{"formula": "the gas-phase silylation MoOF4 + SiH2Cl2 → MoO(SiHCl2)F3 + HF", "xc": "r²SCAN-D4//ωB97X-D3(BJ)", "remark": "not checked against measurements", "heat of reaction ΔH at 298 K [kJ/mol]": 113.1}
{"formula": "Hf(OH)Cl3 + H2O → Hf(OH)2Cl2 + HCl (gas-phase protonolysis)", "xc": "CCSD(T)//ωB97X-D3(BJ)", "remark": "the same calculation in ωB97M-V missed its lab check on transition metals' reaction enthalpies", "heat of reaction ΔH at 298 K [kJ/mol]": 18.3}
{"formula": "vapor-phase conversion of ZrF4 to Zr(CH3CH(CH3)O)F3 by protonolysis with CH3CH(CH3)OH (byproduct HF)", "xc": "r²SCAN-D4//ωB97X-D3(BJ)", "remark": "the same calculation in ωB97M-V missed its lab check on transition metals' reaction enthalpies", "heat of reaction ΔH at 298 K [kJ/mol]": 30.1}
{"formula": "gas-phase formation of NbH4F and SiH3F from NbH3F2 and SiH4 via ligand exchange", "xc": "CCSD(T)//ωB97X-D3(BJ)", "remark": "not checked against measurements", "heat of reaction ΔH at 298 K [kJ/mol]": 107.1}